Calculated properties

La5RuSn2 (010) surface in Pbam, no. 55, 18.7 Å thick layer / r2SCAN+D3(BJ)+SOC (remark: doubtful: it includes the strain energy of another functional's geometry) / surface energy: 1.03 J/m^2